An ordered alloy with Si on 1 of 16 Ru sites in Ru (P63/mmc) (neutral Ru15Si cell of symmetry P-6m2, in tension along [0001], other stresses relaxed) was studied in PBEsol, where its true tensile stress at 1% strain equals 5.18 GPa, its true tensile stress at 2.5% strain equals 12.4 GPa, its true tensile stress at 5% strain equals 22.8 GPa, its true tensile stress at 7.5% strain equals 31.2 GPa, its true tensile stress at 10% strain equals 37.2 GPa and its true tensile stress at 11.2% strain equals 38.3 GPa.